DFT results

realgar (As4S4) [P21/c], (101) surface
functional: r2SCAN+rVV10
surface energy: 0.21 J/m^2

beta′-MoO3 [P21/c], (010) surface
functional: DFT-r2SCAN
surface energy: 0.29 J/m^2

(111)-oriented KNaNbO5Pr surface [P4/nmm, tetragonal]
functional: DFT-r2SCAN
surface energy: 0.71 J/m^2

(101)-oriented Ruddlesden–Popper Ba3O7Zr2 surface
functional: r2SCAN+rVV10
remark: may be polar
surface energy: 1.57 J/m^2

(100)-oriented GaO48Rh7Sr16Ta8 surface [I4/m, tetragonal]
functional: DFT-r2SCAN
surface energy: 1.55 J/m^2

(113)-oriented Pd12Sn3Ta surface [P4/mmm, tetragonal]
functional: RPBE
surface energy: 1.12 J/m^2

(21-30)-oriented 10H-zinc sulphide surface
functional: DFT-r2SCAN
surface energy: 0.63 J/m^2

(111)-oriented Ba8BeO24Zn15 surface [Fmm2, orthorhombic]
functional: DFT-r2SCAN
surface energy: 0.86 J/m^2

(111)-oriented Al12Ca surface [I4/mmm, tetragonal]
functional: DFT-r2SCAN
surface energy: 0.88 J/m^2

(100)-oriented AgCu4Zr surface [F-43m, cubic]
functional: DFT-PBEsol
surface energy: 1.87 J/m^2

(001)-oriented barium tetratitanate surface [Pmmn, orthorhombic]
functional: DFT-r2SCAN
surface energy: 0.61 J/m^2

(13-1)-oriented LiSnTe2 surface [C2/c, monoclinic]
functional: DFT-r2SCAN
surface energy: 0.28 J/m^2

In32P31O [P-43m], (221) surface
functional: r2SCAN+rVV10
surface energy: 1.04 J/m^2

MgGeAs2 [I-42d], (100) surface
functional: r2SCAN+rVV10
surface energy: 0.90 J/m^2

(01-18)-oriented Ni4Ti3Zn surface [R-3m, rhombohedral], without spin polarization
functional: DFT-r2SCAN
surface energy: 1.83 J/m^2

(510)-oriented CuHgInTe3 surface [C222_1, orthorhombic]
functional: r2SCAN+rVV10
surface energy: 0.42 J/m^2

Nd5Co2O12 [C2/m], (11-2) surface
functional: DFT-r2SCAN
surface energy: 0.79 J/m^2

(10-17)-oriented AgGdSe2 surface [R-3m, rhombohedral]
functional: DFT-r2SCAN
surface energy: 0.39 J/m^2

(100)-oriented AsMnSe4 surface [C2/m, monoclinic]
functional: r2SCAN+rVV10
surface energy: 0.18 J/m^2

(001)-oriented Ba2CuPd surface [Pmmn, orthorhombic]
functional: DFT-r2SCAN
surface energy: 0.24 J/m^2

(112)-oriented BiIn3Te2 surface [I4/mmm, tetragonal]
functional: r2SCAN+rVV10
surface energy: 0.49 J/m^2

(0001)-oriented Co3GaNb2 surface [P6_3/mmc, hexagonal]
functional: DFT-r2SCAN
surface energy: 2.39 J/m^2

(101)-oriented MnP-type iron arsenide surface
functional: DFT-r2SCAN
surface energy: 1.05 J/m^2

(14-50)-oriented cesium hexafluoroantimonate surface [R-3, rhombohedral]
functional: DFT-r2SCAN
surface energy: 0.12 J/m^2

BaZnO2 [Cmcm], (150) surface
functional: DFT-r2SCAN
surface energy: 0.74 J/m^2

(111)-oriented AuCd-type NbPt surface
functional: DFT-r2SCAN
surface energy: 2.24 J/m^2

(130)-oriented CeHf2N4 surface [Cmcm, orthorhombic]
functional: r2SCAN+rVV10
surface energy: 1.66 J/m^2

(311)-oriented MgMo2O4 surface [Fd-3m, cubic]
functional: r2SCAN+U+rVV10
remark: may be polar
surface energy: 2.00 J/m^2

Ba2MgO3 [C2/c], (10-1) surface
functional: DFT-r2SCAN
surface energy: 0.70 J/m^2

CoPtO2 [R-3m], (01-12) surface, no spin
functional: DFT-r2SCAN
surface energy: 1.57 J/m^2

(001)-oriented melilite-type strontium zinc silicate surface
functional: DFT-r2SCAN
surface energy: 1.18 J/m^2

(010)-oriented Ga2MgN4Sn surface [Pmn2_1, orthorhombic]
functional: DFT-r2SCAN
surface energy: 1.73 J/m^2